First-principles data

Q: What does rev-vdW-DF2 give for the reaction Mo((CH3)3CNH)(NH2)* + H* → Mo(NH2)* + (CH3)3CNH2* on Mo/N-terminated β-Mo2N(001) (remark: this method puts whole depositions too far uphill; the program warned about an electronic state)?
A: The reaction energy for separately adsorbed reactants and products is 1.09 eV.

Task: estimate the DFT-PBEsol result for rutile-structured TiO2 with Ti-site Sn substitution (1 in 8 f.u.) ((101)-oriented film, in-plane lattice fixed to that of RuO2, space group P1, axes as in undistorted rutile) (remark: not checked against measurements; for one orientation of the dopants).
Answer: a-axis lattice constant 4.625 Å, lattice parameter b 4.466 Å, c-axis length 2.991 Å, unit-cell volume per formula unit (V/Z) 30.88 Å3 and maximum deviation from 90° of the angles between lattice vectors 1.7 °